Ta2PtS6 (40-1) surface [C2/m, No. 12], terminated by S over S, Ta, S and Pt by r2SCAN+rVV10 → surface energy 0.35 J/m²
Gd3(BO3)S3 (001) surface [P-1, No. 2], terminated by S over S and Gd by r²SCAN → surface energy 0.57 J/m²
BaAu2GeS4 (011) surface [C222_1, No. 20], terminated by AuS over 3 S by r²SCAN → surface energy 0.25 J/m²
BeGeSb2 [I-42d], (101) surface, ending in half a plane of Sb over Be by r2SCAN+rVV10 → surface energy 0.92 J/m²
BaZnGeSe4 [Ama2], (010) surface, ending in Se over GeSe2 (out of ZnGeSe2), Zn (out of ZnGeSe2), Se and 2 Ba by r2SCAN+rVV10 → surface energy 0.61 J/m²
Y4Co4Ga (100) surface [C2/m, No. 12], terminated by Y over Y and Co by r²SCAN → surface energy 1.00 J/m²
thortveitite-type magnesium diarsenate (110) surface, terminated by 2 O over Mg by r²SCAN → surface energy 0.61 J/m²
Cr2(SO4)3 [R-3], (0001) surface, ending in Cr over 3 O by r2SCAN+U → surface energy 1.13 J/m²
D019 Ti3In (0001) surface, terminated by Ti3In over Ti3In by r²SCAN → surface energy 1.86 J/m²
Nb2CAs MAX phase (0001) surface, terminated by half a layer of As over Nb by r²SCAN → surface energy 1.79 J/m²
post-perovskite CaPtO3 (130) surface, terminated by CaO over 2 O by r²SCAN → surface energy 1.45 J/m²
YAl2Ge2 (10-12) surface [P-3m1, No. 164], terminated by Ge over Al by r²SCAN → surface energy 0.72 J/m²
Cs3MgH5 (101) surface [I4/mcm, No. 140], terminated by half a layer of H over H and Cs by r²SCAN → surface energy 0.23 J/m²
AlPSe4 (001) surface [P-42c, No. 112], terminated by 2 Se over AlP by r2SCAN+rVV10 → surface energy 0.17 J/m²
SrSiTeO6 (11-20) surface [P312, No. 149], terminated by O over O and O by r²SCAN → surface energy 1.26 J/m²
Y10Ge3Sb3 [P-62m], (10-10) surface, ending in GeSb over 2 Y by r²SCAN → surface energy 1.08 J/m²